Calculated properties

[HSE06 + SOC] ZrCuBiS4 (space group No. 74), electrons as charge carriers: Seebeck coefficient at 900 K (doping 1e+18 per cm³) = -483 μV/K, Seebeck coefficient at 900 K (doping 1e+19 per cm³) = -390 μV/K, Seebeck coefficient at 900 K (doping 1e+20 per cm³) = -211 μV/K, Seebeck coefficient at 900 K (doping 1e+21 per cm³) = -68 μV/K
[r2SCAN] YLaO3 (space group No. 11): mean linear thermal expansion at 300 K = 8.6 ppm/K, mean linear thermal expansion from 300 to 1000 K = 9.6 ppm/K, fully quasi harmonic thermal expansion at 300 K = 9.1 ppm/K, mean Gruneisen parameter at 300 K = 1.13, thermal pressure at 300 K = 2.1 MPa/K, zero point swelling = 0.57 % of volume [measured: YLaO3 (Pnma): linear thermal expansion coefficient 11.1 10⁻⁶/K (doped with 10 mol% Sr, dry air, dilatometry)]
[r2SCAN] Cd4ZnO5 (space group R3m), at 300 K: lattice thermal conductivity within one 100 nm grain (a) = 6.0 W/(m K), lattice thermal conductivity within one 100 nm grain (b) = 6.0 W/(m K), lattice thermal conductivity within one 100 nm grain (c) = 3.3 W/(m K)
[r2SCAN] GdVO4 (space group P4/nbm): highest phonon frequency = 939 cm-1, highest longitudinal phonon frequency at gamma = 917 cm-1, mean phonon frequency = 377 cm-1, Debye temperature of the mean phonon frequency = 723 K, widest phonon gap = 180 cm-1, zero point energy = 70.1 meV/atom
[r2SCAN + SOC] AlAgTeSe (space group No. 24), hole-type charge carriers: highest power factor over relaxation time (with a coefficient of at least 100 microvolt per K, 300 K) = 14 ×10¹⁰ W/(m K² s)
[HSE06] CdCs3Br5 (space group No. 140): electronic permittivity = 2.86, refractive index = 1.69, birefringence = 0.009, reflectance below the gap = 0.066, electronic polarisability = 32.1 Å³ per formula unit
[r2SCAN] Zr2Sc (space group No. 63): percent change of axes for 1 percent of volume (a) = 0.36, percent change of axes for 1 percent of volume (b) = 0.33, percent change of axes for 1 percent of volume (c) = 0.31
[HSE06] Nb2Ca2O7 (space group No. 2): electronic permittivity = 3.31, refractive index = 1.82, birefringence = 0.108, reflectance below the gap = 0.085, electronic polarisability = 16.9 Å³ per formula unit [measured: Nb2Ca2O7 (P21): refractive index 1.97 (single crystal, least principal value)]
[HSE06] V4O3F9 (space group C2): electronic permittivity = 3.82, refractive index = 1.95, birefringence = 0.479, reflectance below the gap = 0.104, electronic polarisability = 23.0 Å³ per formula unit
[r2SCAN + SOC] Si2CN4 (space group No. 41), hole-type charge carriers: Seebeck coefficient at 600 K (doping 1e+18 per cm³) = 816 μV/K, Seebeck coefficient at 600 K (doping 1e+19 per cm³) = 618 μV/K, Seebeck coefficient at 600 K (doping 1e+20 per cm³) = 420 μV/K, Seebeck coefficient at 600 K (doping 1e+21 per cm³) = 229 μV/K
[r2SCAN] Sr2ZnO3 (space group C2/c): Frohlich mass (hole) = 3.0 m_e, Frohlich mass (electron) = 0.38 m_e
[r2SCAN + SOC] Ag3YP2S8 (space group No. 15), hole-type charge carriers: highest power factor over relaxation time (300 K) = 7.1 ×10¹⁰ W/(m K² s), highest power factor over relaxation time (600 K) = 9.6 ×10¹⁰ W/(m K² s), highest power factor over relaxation time (900 K) = 12 ×10¹⁰ W/(m K² s)